Calculated properties

Be7HgSn8Sb16 (I-4) / HSEsol / net magnetic moment 0.00 μB per atom
Ca7FeNb8F48 (P-1) / r²SCAN (remark: the magnetic order is undecided) / net magnetic moment 0.06 μB per atom
orthorhombic tellurium dioxide (P2₁2₁2₁) / r²SCAN+rVV10 / net magnetic moment 0.00 μB per atom
tetragonal Co₂CuSn (I4/mmm) / r²SCAN / net magnetic moment 0.00 μB per atom
Pd5InAl2 (Cmmm) / r²SCAN / net magnetic moment 0.00 μB per atom
orthorhombic Y₃Mg₂Ru (Cmmm) / r²SCAN / net magnetic moment 0.00 μB per atom
rhombohedral Li₄Fe₃GaO₈ (R3̄m) / r²SCAN+U+rVV10 / net magnetic moment 0.00 μB per atom
monoclinic HfWO₄ (P2/c) / r²SCAN+rVV10 (remark: the magnetic order is undecided) / net magnetic moment 0.00 μB per atom
monoclinic MnCo₄Sn₆ (Cm) / r²SCAN (remark: the magnetic order is undecided) / net magnetic moment 0.00 μB per atom
orthorhombic Rh₂VTe₂ (Pnma) / r²SCAN+rVV10 / net magnetic moment 0.00 μB per atom
tetragonal LuAg₁₆In₇B₈S₃₂ (I4̄) / HSE / net magnetic moment 0.00 μB per atom
trigonal antimony(III) selenide (P3̄1m) / r²SCAN / net magnetic moment 0.00 μB per atom
orthorhombic indium oxyhydroxide (Pmn2₁) / HSE06+D3 / net magnetic moment 0.00 μB per atom
triclinic Sr₇Cu₁₆VO₂₄ (P1) / r²SCAN+U (remark: the magnetic order is undecided) / net magnetic moment 0.06 μB per atom
orthorhombic HfPtGe (Pnma) / GGA-PBEsol / net magnetic moment 0.00 μB per atom
monoclinic HoIn₁₅Sb₁₆ (Cm) / r²SCAN+rVV10 (remark: 4f moments left out) / net magnetic moment 0.00 μB per atom